crystal; case; functional; remark; result
surface obtained from clean α-MoO3(010) by exchanging 3.1 O/nm² for 2 F apiece; reaction O(surface) + 2 HF(g) → 2 F(surface) + H2O(g), 1.29 nm² cell; RPA@PBEsol//r2SCAN+rVV10; "not checked against measurements; a rebuilt layer, which a real surface needn't reach; the slab may be too thin"; mean ΔE_rxn from zero up to this coverage 0.02 eV
α-cristobalite SiO2(101) slab with single (Q3) silanols at a coverage of 4.9 nm⁻²; "C atom (in C6H18HfN3; bonded to 3 H and N; one of 2 alike) of the adsorbed product of the step O-Hf(NEtMe)3* + NH3 → O-Hf(NH2)(NEtMe)2* + HNEtMe (earlier: Hf(NEtMe)4 binds at O-H and loses NEtMe as HNEtMe), coverage 0.61 per nm²"; HSE06 ΔSCF on r2SCAN+rVV10 geometries; "its lab check passed, but had no case like this; the product may have lower forms"; BE(C 1s) relative to E_vac of the surface prior to adsorption (single-line experimental calibration) 290.77 eV